DFT results

formula  space group  case  functional  remark  result
Th₈FeCo₆NiSb₈  F4̄3m  -  r2SCAN+rVV10  the magnetic order is undecided  largest atomic magnetic moment 1.13 μB; magnetization 0.00 T; min(E_non-FM) − E_FM 1 meV per magnetic atom
Na2YIr4Si4  I4/mmm  face: (0 0 1)  DFT-r2SCAN  -  weighted surface energy of the Wulff shape 0.63 J m-2; percentage area of the main crystallographic form in the equilibrium habit 69 %; flatness of the minimum-surface-energy crystal shape 4.64; equilibrium crystal shape (ECS) elongation 1; particle sphericity from the Wulff construction 0.63; formation energy ΔE_f for a 5 nm crystallite -0.666 eV per atom
YIr3B  Cm  -  DFT-PBEsol  -  enthalpy of formation -0.65 eV per atom
MgZn₈GeF₂₀  C2/m  -  DFT-HSE06  -  magnetic moment 0.00 μB per atom
Hf24In7Ga8B24  P-62m  -  DFT-r2SCAN  -  enthalpy of formation -0.76 eV per atom
RaBe₂As₂  P3̄m1  -  DFT-HSE06  -  computed band gap 0.61 eV
LiSrBiMoO6  R3  -  derived from HSE06, and from the study of self-trapping (r2SCAN, with the carrier's self-interaction removed), with any spin-orbit correction  -  computed bandgap with any SOC correction, minus the depth of the electron polaron level 1.30 eV
Cu₃AsSeS₃  Cm  -  DFT-r2SCAN  -  magnetic moment 0.00 μB per atom
Ti₂OsO₆  P4̄2₁m  -  DFT-r2SCAN  -  enthalpy of formation -2.54 eV per atom
Ba₄Sb₂O  I4mm  elements: metals  DFT-r2SCAN  another defect is cheaper  E_form of the lowest-energy stoichiometric antisite pair 6.62 eV
Tl₃Sc₅O₁₂  R3  temperature: 1600  PET-MAD, by classical dynamics  -  mean α_L (300–1600 K) from uMLIP molecular dynamics 12.1 ×10⁻⁶ K⁻¹
Mo₃Au₂N₂  P3̄m1  -  DFT-r2SCAN  -  mean atomic volume 12.9 Å3/atom